Simulation summary

1. Nb₃Mo₃AlSn [R3]: r2SCAN meta-GGA interband ε2 (0.5 eV) 107, interband ε2 (0.75 eV) 71, interband ε2 (1 eV) 58, interband ε2 (1.25 eV) 47, interband ε2 (1.5 eV) 33, interband ε2 (2 eV) 27
2. Zr₅Ga₃S [P6₃/mcm]: r2SCAN meta-GGA interband ε2 (3 eV) 13, interband ε2 (5 eV) 12
3. BaOs₂Si₂ [Fddd]: r2SCAN meta-GGA interband ε2 (3 eV) 12, interband ε2 (5 eV) 7.6
4. Sc₄MgRhGa₂ [R3̄m]: r2SCAN meta-GGA interband ε2 (3 eV) 12, interband ε2 (5 eV) 9.4
5. MgRhCu4 [F-43m]: r2SCAN meta-GGA interband ε2 (3 eV) 11, interband ε2 (5 eV) 4.5
6. Fe₅Ga₃ [Cmmm]: r2SCAN meta-GGA interband ε2 (3 eV) 11, interband ε2 (5 eV) 7.9
7. Sc₃Fe₂Zn [P4/mmm]: r2SCAN meta-GGA interband ε2 (0.5 eV) 40, interband ε2 (0.75 eV) 30, interband ε2 (1 eV) 28, interband ε2 (1.25 eV) 21, interband ε2 (1.5 eV) 19, interband ε2 (2 eV) 14
8. La₂MgNi₂ [Immm]: r2SCAN meta-GGA interband ε2 (3 eV) 12, interband ε2 (5 eV) 4.6